At the PBEsol level, SnPbS$_{2}$ (P4/mmm, #123) shows a formation energy from the elements of -0.5 eV atom⁻¹.
According to HSE06, AgPd$_{3}$ (Cmmm, #65) (remark: doubtful: it includes the strain energy of another functional's geometry) has a formation energy from the elements of -0.1 eV atom⁻¹.
According to rVV10, triclinic Si2Sb2Te3Se3 (P1) has a formation energy from the elements of -0.2 eV atom⁻¹.
According to r2SCAN+SOC, Mg$_{3}$Zn$_{3}$Se$_{5}$Te (P3m1, #156) has a formation energy from the elements of -1.0 eV atom⁻¹.
At the r2SCAN level, Nb3Ga (Pmmn) shows a formation energy from the elements of -0.2 eV atom⁻¹.
At the PET-MAD-S 1.6+D3(BJ) (machine-learned potential) level, Ba$_{2}$SF$_{2}$ (P$\bar{3}$m1, #164) shows a formation energy from the elements of -3.6 eV atom⁻¹.
At the r2SCAN+rVV10 level, Pb$_{5}$Al$_{6}$ (R$\bar{3}$c, #167) shows a formation energy from the elements of 0.3 eV atom⁻¹.
According to MACE-MPA-0 (machine-learned potential), Ti$_{4}$N$_{3}$O (Cmmm, #65) has a formation energy from the elements of -2.0 eV atom⁻¹.
According to LDA, Ag$_{3}$Zn (Pm$\bar{3}$m, #221) has a formation energy from the elements of 0.0 eV atom⁻¹.
At the PET-OMAD-S+D3(BJ) (machine-learned potential) level, ordered SrBr$_{0.75}$Cl$_{1.25}$ (Pm, #6) shows a formation energy from the elements of -2.6 eV atom⁻¹.
At the PBEsol level, MgAuPtAl (F-43m) shows a formation energy from the elements of -0.7 eV atom⁻¹.
According to PBEsol, MoBaO$_{4}$ (Cmcm, #63) has a formation energy from the elements of -2.6 eV atom⁻¹. In experiments on MoBaO4 (I41/a), the formation enthalpy is -370 kcal/mol (298 K).